DFT results

Q: What does LAK on r²SCAN geometries give for Ti-doped InP (F-43m, 6.1×10²⁰ cm⁻³, 3.12% of In sites substituted) (periodic array of neutral dopants, at the undoped r2SCAN+rVV10 lattice, site symmetry -42m, no spin-orbit coupling) (remark: not checked against measurements; another form is close in energy, and other methods may prefer it)?
A: The theoretical mean energy of the lowest majority-spin Ti d level in the gap (above the valence band edge) is 0.80 eV, the theoretical bottom of the lowest majority-spin Ti d level in the gap (above the valence band edge) is 0.77 eV, the theoretical top of the lowest majority-spin Ti d level in the gap (above the valence band edge) is 0.84 eV, the filling of the lowest majority-spin Ti d level in the gap is 100 % and the share on Ti of the lowest majority-spin Ti d level in the gap is 78 %.